## Mg4CuGa (I422), -1.5% biaxial strain in the (100) plane
HSE03 results
remark: doubtful
strain energy per atom: 0.836 meV atom⁻¹

## Zn3S2Se (R3m), +4.5% biaxial strain in the (0001) plane, other dimensions held
DFT (PBEsol) results
strain energy per atom: 36.79 meV atom⁻¹
⟨σ∥⟩ (tension positive): 6.429 GPa

## hafnium zirconate (P-4m2), +1.5% shear, axes [001] and [110]
DFT (PBEsol) results
strain energy per atom: 0.239 meV atom⁻¹
shear stress: 0.447 GPa

## AlBN2 (Pmn21), -1.5% biaxial strain in the (001) plane, other dimensions held
DFT (r2SCAN) results
strain energy per atom: 8.778 meV atom⁻¹
⟨σ∥⟩ (tension positive): -11.48 GPa

## HfMgN2 (R-3m), under uniaxial strain of -1.5% in the [0001] direction
DFT (r2SCAN) results
strain energy per atom: 3.070 meV atom⁻¹
uniaxial stress σ (positive in tension): -5.696 GPa

## ZrSnPtS6 (P3m1), +0.75% shear strain between [1-100] and [0001]
optPBE-vdW results
strain energy per atom: 0.036 meV atom⁻¹
shear stress: 0.064 GPa

## SnHg2SiAs4 (I-4), (001) plane strained biaxially by +2%, remaining dimensions unchanged
DFT (r2SCAN) results
strain energy per atom: 8.346 meV atom⁻¹
⟨σ∥⟩ (tension positive): 2.421 GPa

## L12 CuAu3, +3.6% shear, axes [110] and [001]
PET-OMat-S (machine-learned potential) results
strain energy per atom: 2.189 meV atom⁻¹
shear stress: 1.206 GPa

## Bi2OS2 (P4/nmm), +3% biaxial strain in the (110) plane, other dimensions held
MACE-MPA-0+D3(BJ) (machine-learned potential) results
strain energy per atom: 19.26 meV atom⁻¹
⟨σ∥⟩ (tension positive): 4.370 GPa

## PtS (P42/mmc), -1% uniaxial strain along [100]
BEEF-vdW results
strain energy per atom: 0.909 meV atom⁻¹
uniaxial stress σ (positive in tension): -1.452 GPa

## SnLiAs (R-3m), -3% (10-10) biaxial strain
LAK results
strain energy per atom: 7.248 meV atom⁻¹
⟨σ∥⟩ (tension positive): -1.696 GPa

## Al3GaAs3Sb (P3m1), -2.4% (0001) biaxial strain
PET-MAD-S 1.6 (machine-learned potential) results
strain energy per atom: 12.88 meV atom⁻¹
⟨σ∥⟩ (tension positive): -3.622 GPa

## BaSr5SSe3Te2 (Cm), -2.4% uniaxial strain along [100]
SevenNet-0 (machine-learned potential) results
strain energy per atom: 3.812 meV atom⁻¹
uniaxial stress σ (positive in tension): -1.530 GPa

## In6NP2As3 (P3m1), -1% (0001) biaxial strain
r2SCAN+D3(BJ)-ATM results
strain energy per atom: 2.139 meV atom⁻¹
⟨σ∥⟩ (tension positive): -1.389 GPa

## Cu (Fm-3m), +2% uniaxial strain along [001], other dimensions held
GFN1-xTB (tight binding) results
strain energy per atom: 1.524 meV atom⁻¹
uniaxial stress σ (positive in tension): 1.611 GPa

## wurtzite indium monophosphide (P63mc), under uniaxial strain of +0.75% in the [1-100] direction
Vashishta (force field) results
strain energy per atom: 0.367 meV atom⁻¹
uniaxial stress σ (positive in tension): 0.609 GPa

## AgCNS (R3m), under uniaxial strain of +1% in the [1-100] direction
DFT (PBEsol) results
strain energy per atom: 0.085 meV atom⁻¹
uniaxial stress σ (positive in tension): 0.128 GPa

## Ga3InPSb3 (P3m1), +2% uniaxial deformation along [0001], cell otherwise fixed
GAM results
strain energy per atom: 3.202 meV atom⁻¹
uniaxial stress σ (positive in tension): 1.814 GPa

## In4Ga3P3As4 (R3m), +1.5% uniaxial strain along [0001]
DFT (r2SCAN) results
strain energy per atom: 2.109 meV atom⁻¹
uniaxial stress σ (positive in tension): 1.812 GPa

## TiSiC2 (P-4m2), under uniaxial strain of -1% in the [110] direction
DFT (r2SCAN) results
strain energy per atom: 0.391 meV atom⁻¹
uniaxial stress σ (positive in tension): -1.018 GPa

## Ga2ZnSeSTe2 (P1), (100) plane strained biaxially by -3%, remaining dimensions unchanged
DFT (PBEsol) results
strain energy per atom: 14.81 meV atom⁻¹
⟨σ∥⟩ (tension positive): -3.281 GPa

## chalcopyrite zinc germanium diarsenide, -3% uniaxial deformation along [100], cell otherwise fixed
DFT (r2SCAN) results
strain energy per atom: 7.181 meV atom⁻¹
uniaxial stress σ (positive in tension): -3.450 GPa

## CdMgSi2P4 (I-4), -1.2% (001) biaxial strain
DFT (r2SCAN) results
strain energy per atom: 1.896 meV atom⁻¹
⟨σ∥⟩ (tension positive): -1.220 GPa

## WInAlO6 (P312), -1% (10-10) biaxial strain
DFT (PBEsol) results
strain energy per atom: 2.691 meV atom⁻¹
⟨σ∥⟩ (tension positive): -4.138 GPa